Calculated properties

At the r²SCAN molecular dynamics level, a recoil event initiated on the aluminum sublattice of cubic AlAs (F-43m) (single 22.6 eV recoil along [-1 -0.72 0.65] in a 144-atom cell at 0 K, 4-fold As coordination, launched 11° from the vector to a bonded neighbour, initial line of flight passing 0.5 Å from the As atom 2.4 Å ahead) shows a PKA kinetic energy at t = 405.6 fs of 1.22 eV, a PKA kinetic energy at t = 611.2 fs of 0.41 eV and a PKA kinetic energy at t = 913.08 fs of 0.18 eV.

According to r²SCAN molecular dynamics, a recoil event initiated on the sulfur sublattice of MoS2 (2H, 3-fold Mo-coordinated, 150 atoms at 0 K, r2SCAN+rVV10 cell, knock-on direction ~3° off [0001], 47° off a bond direction, 0.2 Å miss distance to the S atom 3.1 Å downstream, E_PKA = 32.6 eV, one trajectory) has a PKA kinetic energy at t = 38.99 fs of 1.38 eV, a PKA kinetic energy at t = 60.19 fs of 0.55 eV, a PKA kinetic energy at t = 87.48 fs of 0.05 eV, a PKA kinetic energy at t = 133.55 fs of 0.60 eV, a PKA kinetic energy at t = 198.4 fs of 0.18 eV and a PKA kinetic energy at t = 295.28 fs of 0.09 eV.

At the r²SCAN molecular dynamics level, a recoil event initiated on the nitrogen sublattice of Si2N2O (sinoite, lattice axes ordered c < b < a, site with 3 bonds to Si, 200-atom cell, 0 K, primary knock-on directed roughly 3° off [001], 63° from the nearest bond direction, line passing 0.2 Å from the N atom 4.8 Å ahead, single MD trajectory, recoil energy 61.6 eV) shows a PKA kinetic energy at t = 293.65 fs of 0.39 eV and a PKA kinetic energy at t = 437.34 fs of 0.03 eV.

According to r²SCAN molecular dynamics, a recoil event initiated on the sulfur sublattice of WS2 (2H, 3-fold W-coordinated PKA, 150 atoms, T = 0 K, r2SCAN+rVV10 lattice constants, PKA direction [0.8 -1 0.2 -0.14] at 60° to a bond, impact parameter 1.4 Å on the S atom 2.8 Å ahead, one run, E_PKA = 14.3 eV) has a PKA kinetic energy at t = 40.05 fs of 4.93 eV, a PKA kinetic energy at t = 58.88 fs of 2.02 eV, a PKA kinetic energy at t = 90.58 fs of 0.55 eV, a PKA kinetic energy at t = 130.73 fs of 0.90 eV, a PKA kinetic energy at t = 197.23 fs of 0.27 eV and a PKA kinetic energy at t = 296.9 fs of 0.16 eV.